r2SCAN meta-GGA gives Dy9B5S21 [R3] (remark: 4f moments left out) a magnetic moment of 0.00 μB per atom. r²SCAN+DMFT at 600 K with a fixed double counting gives Fe2MnGe3 [Cmmm] a resistivity's change with a tenth of the assumed scattering rate of 14 %, a paramagnet's power factor at 600 K by DMFT of 0.1 μW/(cm K²) and an electrons' thermal conductivity at 600 K by DMFT of 11.58 W/(m K). HSE06 hybrid DFT predicts that spinel zinc gallium oxide [Fd-3m] has a theoretical least direct gap of 4.61 eV. r2SCAN meta-GGA predicts that B2AsP(116) [I-42d] (remark: may be polar) has a surface energy of 1.84 J/m².